Simulation summary

compound & symmetry & system & theory & remark & formation energy [eV] \\
\hline
Co9B2Ge4 & I-42m, #121 & neutral B-site vacancy, vs. pure elements, 30 atoms/cell & PET-OMat-S (machine-learned potential) & - & 1.70 \\
Pt3Cu & Cmmm & neutral Pt vacancy (next to 4 Cu and 8 Pt), 32-atom cell, Pt-rich & GGA-PBEsol & - & 1.66 \\
Rb3TaS2Se2 & Fmm2 & neutral Rb vacancy (next to 4 S and 2 Se), 32-atom cell, from the pure elements & GGA-PBEsol & doubtful & 3.54 \\
Mg12PtIn3 & P4/mmm, #123 & neutral In-site vacancy (site 1 of 2), vs. pure elements, 32 atoms/cell & vdW-DF2 & doubtful: it includes the strain energy of another functional's geometry & 0.71 \\
manganese selenide & I-4m2, #119 & neutral Se-site vacancy, Se-rich limit, 32-atom supercell & HSE & doubtful: it includes the strain energy of another functional's geometry & 2.58 \\
Pb7S2Se5 & C2/m & neutral Pb vacancy (site 1 of 4), 42-atom cell, from the pure elements & r²SCAN & - & 2.41 \\
Zr2ZnN & P63/mmc & neutral Zn vacancy, 32-atom cell, from the pure elements & HSE & doubtful: it includes the strain energy of another functional's geometry & 2.41 \\
CsSn2Br5 & Fmmm, #69 & neutral Br-site vacancy (4-fold site), vs. pure elements, 32 atoms/cell & GGA-PBEsol & - & 3.03 \\
CsScS2 & R3m, #160 & neutral S-site vacancy (site 2 of 2), vs. pure elements, 28 atoms/cell & GGA-PBEsol & - & 4.14 \\
V2CuAl & P4/mmm, #123 & neutral Al on the vanadium site, vs. pure elements, 32 atoms/cell & HSE & doubtful: it includes the strain energy of another functional's geometry & -0.21 \\
TaW2Mo & Pmmm, #47 & neutral W-site vacancy (next to 4 Mo and 4 W), vs. pure elements, 32 atoms/cell & r²SCAN & - & 4.83 \\
TiNiZnIn & F-43m & neutral Ti-on-Ni antisite, 32-atom cell, from the pure elements & GGA-PBEsol & - & 0.96 \\
Ca5Y3S8 & R-3m, #166 & neutral Ca-site vacancy (site 2 of 3), vs. pure elements, 32 atoms/cell & TM & doubtful: it includes the strain energy of another functional's geometry & 2.19 \\
Ti6PdIn & Pm-3, #200 & neutral Pd-site vacancy, vs. pure elements, 32 atoms/cell & GGA-PBEsol & - & 4.29 \\
Nb3Se5 & P1 & neutral Se vacancy (site 7 of 10), 48-atom cell, Nb-rich & GGA-PBEsol & - & 1.57 \\
PdAu3In3Sn3 & P3m1, #156 & neutral Au on the In site (next to 4 Au, 3 In and 3 Sn), vs. pure elements, 30 atoms/cell & GGA-PBEsol & doubtful & 0.36 \\
Zr5Al2Sb & Fmmm, #69 & neutral Zr-site vacancy (14-fold site), vs. pure elements, 32 atoms/cell & r²SCAN & - & 2.60 \\
Hf5TaRu6 & Immm, #71 & neutral Ta on the Hf site (site 1 of 3), vs. pure elements, 24 atoms/cell & r²SCAN & - & 1.13 \\
GaAlTeSe & P3m1 & neutral Te-on-Se antisite (site 1 of 4), 48-atom cell, from the pure elements & r2SCAN+D4 & doubtful: it includes the strain energy of another functional's geometry & 0.41 \\
LiZrCoGe & F-43m, #216 & neutral Co-site vacancy, vs. pure elements, 32 atoms/cell & r²SCAN & - & 2.07 \\
Sr3TaTi2O9 & P-3m1, #164 & neutral Sr-site vacancy (site 2 of 2), vs. pure elements, 30 atoms/cell & SevenNet-0 (machine-learned potential) & - & 3.17 \\
La2YPt2 & P4/mbm & neutral Y-on-Pt antisite, 30-atom cell, from the pure elements & MACE-MPA-0 (machine-learned potential) & - & 3.73 \\
Hf2IrAl3 & P63/mmc, #194 & neutral Al on the Ir site, vs. pure elements, 36 atoms/cell & PET-OMAD-S (machine-learned potential) & - & 1.75 \\
TiAuZnGa & Pmmm, #47 & neutral Au-site vacancy, vs. pure elements, 32 atoms/cell & GGA-PBEsol & - & 1.88 \\